Computed values

Formula & Symmetry & Method & Remark & Magnetic moment [μB per atom] \\
\hline
CsRb(BF$_{4}$)$_{2}$ & R$\bar{3}$m & r2SCAN & - & 0.0 \\
As2 Au1 Nd1 & #67 & r2SCAN+rVV10 & 4f moments left out & 0.0 \\